First-principles data

Formula & Space group & Functional & Result \\
\hline
tetragonal Ag$_4$TeS$_4$ & I4/m, no. 87 & r2SCAN meta-GGA & DOS(E$_F$) 0.55 per eV per atom \\
Na2Sr2US6 & #12 & r2SCAN+rVV10 & U 6d PDOS per atom integrated over occupied states 2.9; U 5f PDOS per atom integrated over occupied states 2.7; U 5f-band center vs. VBM (occupied states) -1.03 eV; S 3p PDOS per atom integrated over occupied states 4.8; S 3p-band center vs. VBM (occupied states) -1.41 eV \\
tetragonal LaTaCo & P4/nmm, no. 129 & r2SCAN meta-GGA & CIELAB lightness L* 77; a* (CIELAB colour) 2; colour coordinate b* -5; CIELAB chroma 6 \\
tetragonal Mg$_5$GaSn$_4$ & P4/mmm, no. 123 & r2SCAN meta-GGA & Sn 5p PDOS per atom integrated over occupied states 3.3; centre of gravity of the occupied Sn 5p states with respect to the Fermi energy -3.12 eV \\
ZnCoMnF6 & P-31c & r2SCAN+U & hole effective mass in the ab plane 5.8 m0; effective mass of holes in the c direction 2.5 m0 \\
tetragonal Ba$_5$Au$_2$O$_8$ & I4/mmm, no. 139 & r2SCAN shifted to the HSE06 gap & E$_{onset}$ (direct absorption, α = 1/μm) 3.73 eV; theoretical excess of the optical onset over the energy gap 0.87 eV; E$_{onset}$ (direct absorption, α = 10/μm) 4.56 eV; direct absorption coefficient at 589 nm 0.00 per μm; maximum theoretical PV efficiency for a 0.5-micrometer-thick absorber (direct absorption only) 1.0 % \\
SmMg2H7 & #92 & r2SCAN meta-GGA & DOS effective mass m$_d$* of the conduction band 4.2 m0; 300 K effective density of conduction-band states N$_C$ 2.2e+20 cm⁻³; energy difference between the first and second conduction bands 0.00 eV; effective mass (holes) 1.0 m0; hole DOS mass m$_{dh}$ 3.9 m0; effective density of states for holes at T = 300 K 2e+20 cm⁻³ \\
hexagonal Sr$_5$Al$_5$Bi & P-6m2, no. 187 & r2SCAN meta-GGA & Fermi-level DOS projected onto Sr 4d orbitals (per eV per Sr atom) 0.083; Fermi-level DOS projected onto Al 3p orbitals (per eV per Al atom) 0.081; Fermi-level DOS projected onto Bi 6s orbitals (per eV per Bi atom) 0.016; Fermi-level DOS projected onto Bi 6p orbitals (per eV per Bi atom) 0.031 \\